DFT results

| crystal | system | theory | remark | ¹¹⁵In isotropic hyperfine coupling constant [MHz] | principal value of A(¹¹⁵In) with the smallest magnitude [MHz] | A_mid(¹¹⁵In) (hyperfine principal value of intermediate magnitude) [MHz] | largest-magnitude principal value of the ¹¹⁵In hyperfine tensor [MHz] |
|---|---|---|---|---|---|---|---|
| low-density a-InGaZnO4 (ρ = 5.24 g/cm³) | In atom (neighbours O at 2.13, 2.13, 2.14, 2.15, 2.34 and 2.35 Å; nearest metal Zn at 2.97 Å; 4.88 Å from the defect) at an O vacancy (charge +1; the missing O was bonded to 2 Ga and 1 Zn; nearest metals Ga at 1.8 Å, Zn at 2.1 Å, Ga at 2.5 Å, In at 3.4 Å and In at 3.7 Å) | HSE06 on r2SCAN geometries | not checked against measurements; a learned potential made the glass; this method's Ga and In couplings were 30 to 70% too small in two measured radicals; the isotropic part lacks core polarization; this form is never the stable one in HSE06 | 48.8 | 47.3 | 47.5 | 51.8 |